Calculated properties

Q: What does r2SCAN give for a (100) slab of scandium nickel carbide (ScNiC₂) (space group P4/nmm) (8.3 Å thick layer)?
A: The surface energy γ is 2.20 J m-2.

Task: estimate the HSE06 result for a (001) slab of vanadium niobium oxide (VNbO₄) (space group C2/m) (12.5 Å thick layer).
Answer: surface energy γ 0.72 J m-2

Q: What does MEAM (force field) give for a (110) slab of CrNi₅ intermetallic (space group P4/mmm) (5.2 Å thick layer)?
A: The surface energy γ is 1.94 J m-2.

Task: estimate the r2SCAN result for the (100) surface of Na2TlPS4 (space group I-42m) (3.5 Å film).
Answer: surface energy γ 0.34 J m-2

Q: What does r2SCAN+rVV10 give for a (111) slab of palladium nickel nitride (Pd₂Ni₆N) (space group Fm3̄m) (4.2 Å thick layer)?
A: The surface energy γ is 2.24 J m-2.

Task: estimate the r2SCAN+SOC result for a (100) slab of MgZr intermetallic (space group P4/nmm) (9.2 Å thick layer) (remark: doubtful: it includes the strain energy of another functional's geometry).
Answer: surface energy γ 1.48 J m-2

Q: What does PET-MAD-S 1.6+D3(BJ) (machine-learned potential) give for a (101̄0) slab of titanium silicide (Ti₂Si) (space group P6₃/mmc) (11.4 Å thick layer)?
A: The surface energy γ is 2.73 J m-2.

Q: What does HSE06 give for a (110) slab of titanium selenide (Ti₅Se₄) (space group I4/m) (13.6 Å thick layer) (remark: doubtful: it includes the strain energy of another functional's geometry)?
A: The surface energy γ is 0.54 J m-2.

When MgO (Fm-3m) is measured, the mean surface energy is 1 J/m² (298 K, in vacuum or inert gas).
Task: estimate the LDA result for the (11-20) surface of MgO (space group P63mc) (8.1 Å film) (remark: doubtful: it includes the strain energy of another functional's geometry).
Answer: surface energy γ 1.56 J m-2

Task: estimate the HISS result for a (110) slab of lanthanum dititanate (La₂Ti₂O₇) (space group C2/m) (5.8 Å thick layer) (remark: doubtful: it includes the strain energy of another functional's geometry).
Answer: surface energy γ 0.90 J m-2

Task: estimate the r2SCAN result for the (110) surface of Ni8Cu (space group I4/mmm) (10.4 Å film).
Answer: surface energy γ 2.55 J m-2

Task: estimate the r2SCAN result for the (100) surface of Ru2Co3 (space group C2/m) (10.9 Å film).
Answer: surface energy γ 2.72 J m-2

Task: estimate the PBEsol result for a (100) slab of sodium silver chloride (NaAg₂Cl₃) (space group I4/mmm) (9.7 Å thick layer).
Answer: surface energy γ 0.35 J m-2

Task: estimate the PBEsol result for the (010) surface of Ti2Mo2CN (space group Imm2) (8.4 Å film).
Answer: surface energy γ 2.20 J m-2

Task: estimate the BLYP result for a (101) slab of scandium indium sulfide (Sc₈InS₄) (space group I4/m) (6.9 Å thick layer) (remark: doubtful: it includes the strain energy of another functional's geometry).
Answer: surface energy γ 0.97 J m-2

Q: What does HSEsol+SOC give for a (010) slab of As1 La1 P1 (space group P2₁/c) (13.4 Å thick layer) (remark: doubtful: it includes the strain energy of another functional's geometry)?
A: The surface energy γ is 0.90 J m-2.

Task: estimate the vdW-DF3-opt1 result for the (001) surface of W2Mo5 (space group I4/mmm) (11.0 Å film) (remark: doubtful: it includes the strain energy of another functional's geometry).
Answer: surface energy γ 3.58 J m-2

Q: What does r2SCAN+rVV10 give for a (100) slab of rammelsbergite (nickel diarsenide) (9.5 Å thick layer) (remark: doubtful: it includes the strain energy of another functional's geometry)?
A: The surface energy γ is 1.55 J m-2.

Q: What does HSE06 give for a (110) slab of MgSc₂Co intermetallic (space group P4/mmm) (8.8 Å thick layer) (remark: doubtful: it includes the strain energy of another functional's geometry)?
A: The surface energy γ is 1.38 J m-2.

Q: What does vdW-DF2 give for the (101) surface of Sc5Ru4In (space group P4/mmm) (6.3 Å film) (remark: doubtful: it includes the strain energy of another functional's geometry)?
A: The surface energy γ is 1.69 J m-2.

Task: estimate the PBEsol result for a (311) slab of γ′-TiCo₃ (4.3 Å thick layer) (remark: doubtful).
Answer: surface energy γ 2.86 J m-2

Q: What does PBEsol give for a (100) slab of CaPdNiAl₅ intermetallic (space group Imm2) (9.8 Å thick layer)?
A: The surface energy γ is 1.44 J m-2.

Q: What does r2SCAN give for a (101̄0) slab of lanthanum silver antimonide (LaAg₃Sb₂) (space group P3̄m1) (8.0 Å thick layer)?
A: The surface energy γ is 0.84 J m-2.

Q: What does r2SCAN+rVV10 give for a (112̄0) slab of nickel carbide (Ni₃C) (space group P6₃22) (6.8 Å thick layer) (remark: doubtful: it includes the strain energy of another functional's geometry)?
A: The surface energy γ is 2.80 J m-2.

Q: What does SCAN+rVV10 give for a (100) slab of barium ruthenium oxide (BaRu₂O₆) (space group Pbam) (6.0 Å thick layer) (remark: doubtful: it includes the strain energy of another functional's geometry)?
A: The surface energy γ is 1.01 J m-2.

Q: What does HSE06 give for the (11-20) surface of KLaSSe (space group R3m) (8.6 Å film)?
A: The surface energy γ is 0.61 J m-2.

Task: estimate the PBEsol result for the (11-20) surface of Cd2Zn3S2Se3 (space group R3m) (6.0 Å film).
Answer: surface energy γ 0.40 J m-2

Q: What does HSEsol give for the (001) surface of RuInO4 (space group P2/c) (7.8 Å film) (remark: not the ground state; doubtful: it includes the strain energy of another functional's geometry)?
A: The surface energy γ is 1.51 J m-2.

Q: What does HISS give for a (101) slab of TiAu₂ intermetallic (space group I4/mmm) (6.3 Å thick layer) (remark: doubtful: it includes the strain energy of another functional's geometry)?
A: The surface energy γ is 1.95 J m-2.

Task: estimate the PBEsol result for a (101̄0) slab of As2 Cr3 Fe3 Ge1 (space group P6̄2m) (20.4 Å thick layer).
Answer: surface energy γ 2.11 J m-2

Task: estimate the r2SCAN result for a (001) slab of MgPd₂Ag₆ intermetallic (space group C2/m) (18.0 Å thick layer).
Answer: surface energy γ 1.14 J m-2

Task: estimate the r2SCAN+D3(BJ)-ATM result for the (110) surface of TiCu8 (space group I4/mmm) (10.9 Å film).
Answer: surface energy γ 1.84 J m-2